clean Ir(111), surface Ir atom (bonded to 9 Ir, and to O of the adsorbate; level with the adsorbate-free surface's top heavy atom; one of 2 alike) beside the adsorbed product of the step Cu(acac)2 → Cu(acac)* + acac*, coverage 0.98 per nm² / r2SCAN ΔSCF on r2SCAN+rVV10 geometries (remark: its lab check passed, but had no case like this; the product may have lower forms) / core-level Ir 4f7/2 binding energy (from the Fermi level, calibrated to one measured line) 60.65 eV / core-level Ir 4f7/2 binding-energy shift (relative to the substrate's own line) -0.15 eV / initial-state part of the Ir 4f7/2 shift (relative to the substrate's own line) -0.18 eV / final-state (screening) part of the Ir 4f7/2 shift (relative to the substrate's own line) 0.03 eV